Calculated properties

crystal & system & theory & remark & result \\
\hline
fluorinated wurtzite ZnO(10-10), with 11.9 F per nm² & surface Zn atom (bonded to 3 O and F; 2.6 Å below the surface's top heavy atom; one of 4 alike) & r2SCAN ΔSCF on r2SCAN+rVV10 geometries & its lab check passed, but had no case like this; the surface is metastable, as it has a lower form; its calibration, in a metal, may not carry over & vacuum-referenced Zn 2p3/2 core-level binding energy calibrated against one experimental peak 1027.94 eV \\
bare amorphous InGaZnO4 & surface Zn atom (bonded to 3 O, and to O of the adsorbate; 1.7 Å below the adsorbate-free surface's top heavy atom) beside intact adsorbed HCOOH, coverage 0.86 per nm² & HSE06 ΔSCF on r2SCAN+rVV10 geometries & its lab check passed, but had no case like this; one small patch, and a learned potential made the glass; its calibration, in a metal, may not carry over; at best metastable, as a reacted form is lower & Zn 2p3/2 XPS binding energy referred to the vacuum level of the surface before adsorption and calibrated to a single measured peak 1027.76 eV \\